* EuBiVO$_5$ (P$\bar{1}$, triclinic): DFT-r2SCAN average Bader volume of Eu 17.1 Å3, average Bader volume of Bi 20.8 Å3, average Bader volume of V 7.8 Å3, average Bader volume of O 15.5 Å3
* KVO(PO$_4$) (Pna2$_1$, orthorhombic): r2SCAN+U MFA critical temperature T$_c$ 52 K, Curie–Weiss θ 52 K, bandwidth of spin-wave excitations 53 meV
* Be$_3$WN$_4$ (Pmn2$_1$, orthorhombic): r2SCAN shifted to the HSE06 gap direct optical absorption onset E$_{onset}$ at 1 μm⁻¹ 4.55 eV, computed absorption onset relative to the band gap 0.43 eV, direct optical absorption onset E$_{onset}$ at 10 μm⁻¹ 4.83 eV, α$_{dir}$(589 nm) 0.00 per μm, ideal solar cell efficiency for a 0.5 μm thick absorber with direct absorption only 0.0 %
* C$_{12}$H$_{32}$N$_2$O$_{20}$P$_4$Sn$_6$ (P$\bar{1}$, triclinic): r2SCAN+rVV10 C$_{45}$ 4.2 GPa, C$_{46}$ 6.3 GPa, C$_{56}$ 0.2 GPa
* Ni$_{12}$Sn$_3$As (P4/mmm, tetragonal): DFT-r2SCAN closest Ni–As contact distance 2.49 Å, Ni–Ni nearest-neighbor distance 2.49 Å, closest Ni–Sn contact distance 2.59 Å
* CoGe (P6/mmm): DFT-r2SCAN mean atomic volume 13.5 A^3/atom
* KPuTiO5 (C2/c): DFT-r2SCAN Pu magnetic moment 2.70 μB
* BaAu$_5$Sn$_2$ (Immm, orthorhombic): DFT-r2SCAN resistivity × MFP, worst axis 22.1 ×10⁻¹⁶ Ω m²
* Mn$_3$F$_8$ (Cc, monoclinic): r2SCAN+U+rVV10 E$_{form}$ -2.72 eV/atom
* orthorhombic CeFeO$_3$: r2SCAN+U E$_{form}$ -2.83 eV/atom
* PrCoIn$_5$ (P4/mmm, tetragonal): DFT-r2SCAN mean Bader charge on praseodymium atoms 1.22 e, mean Bader charge on cobalt atoms -0.48 e, mean Bader charge on indium atoms -0.15 e
* Fe2Co5 (C2/m): DFT-r2SCAN E$_{form}$ -0.12 eV/atom